Computed values

[r²SCAN] K₄Mo₂O₆S₂·3H₂O [C2/c, #15]: unsigned quadrupole coupling constant (QCC) of S = 7.11 MHz, highest NQR transition frequency for S = 3.58 MHz
[r2SCAN+U] Rb2ScNp3O12 [C2/m]: unsigned quadrupole coupling constant (QCC) of Sc = 4.99 MHz, highest NQR transition frequency for Sc = 1.03 MHz